DFT results

## quartz (SiO2) (space group P3221), As substitutional on Si neighboring a F substitutional on O, charge -1, spin 1/2, about C1 symmetry, nucleus: O with 1 Si at 1.58 Å and 1 As at 1.90 Å, part of the defect, 1.9 Å from the atom with the most spin
r2SCAN on HSE06 geometries results
remark: this charge is never the stable one
¹⁷O quadrupole coupling constant: -3.63 MHz
site spin magnetisation (Voronoi-cell integration): 0.079 electrons

## monoclinic HfO2 (space group P21/c), In on Hf's site next to a vacancy of O, charge -2, spin 1/2, on the O site with 3 Hf at a mean 2.08 Å, about C1 symmetry, nucleus: O with 3 Hf at 2.04 to 2.14 Å, 3.78 Å from the atom with the most spin
r2SCAN on HSE06 geometries results
¹⁷O quadrupole coupling constant: 1.06 MHz
site spin magnetisation (Voronoi-cell integration): 0.018 electrons